Simulation summary

Formula; System; Theory; Remark; Peak value of the total electron ionisation cross-section Q_ion [Å²]; Position of the maximum in the electron ionisation cross-section [eV]
gaseous FeOBr2; name: dibromooxoiron; binary-encounter-Bethe (BEB) theory on Hartree-Fock orbitals with an ωB97M-V threshold; "not checked against measurements; its ionization threshold is unsure; Hartree-Fock's electronic state may differ from DFT's"; 11.2; 71